First-principles data

crystal & space group & case & functional & result \\
\hline
WSTe & R3m & -1% biaxial strain in the (0001) plane & rev-vdW-DF2 & E$_{strained}$ − E$_{unstrained}$ 2.965 meV per atom; ⟨σ$_∥$⟩ (tension positive) -2.171 GPa \\
MgCdZn$_3$S$_5$ & R3m & under biaxial strain of +2% in the (0001) plane & PET-OMat-S (machine-learned potential) & E$_{strained}$ − E$_{unstrained}$ 6.160 meV per atom; ⟨σ$_∥$⟩ (tension positive) 2.200 GPa \\
ZnCdSn2P2As2 & C2 & +1% uniaxial strain along [001] & PET-MAD-S 1.6 (machine-learned potential) & E$_{strained}$ − E$_{unstrained}$ 0.395 meV per atom; axial stress under uniaxial loading (tensile positive) 0.510 GPa \\
zinc blende MgTe & - & +2.4% axial strain along [110] at fixed cross-section & DFT-PBEsol & E$_{strained}$ − E$_{unstrained}$ 2.840 meV per atom; axial stress under uniaxial loading (tensile positive) 1.279 GPa \\
KNa2PO3S & Cm & -1% biaxial strain in the (001) plane & MACE-MPA-0 (machine-learned potential) & E$_{strained}$ − E$_{unstrained}$ 0.570 meV per atom; ⟨σ$_∥$⟩ (tension positive) -0.537 GPa \\
Al$_2$CO & P$\bar{4}$m2 & under biaxial strain of -2% in the (001) plane & PET-OMAD-S (machine-learned potential) & E$_{strained}$ − E$_{unstrained}$ 4.194 meV per atom; ⟨σ$_∥$⟩ (tension positive) -3.246 GPa \\
LiVF$_6$ & C2/m & +2.4% axial strain along [001] at fixed cross-section & DFT-r2SCAN & E$_{strained}$ − E$_{unstrained}$ 0.777 meV per atom; axial stress under uniaxial loading (tensile positive) 0.797 GPa \\
Rb$_3$CdH$_5$ & I4/mcm & (001) biaxial strain, ε$_∥$ = +2.4%, ε$_⊥$ = 0 & DFT-r2SCAN & E$_{strained}$ − E$_{unstrained}$ 2.282 meV per atom; ⟨σ$_∥$⟩ (tension positive) 0.675 GPa \\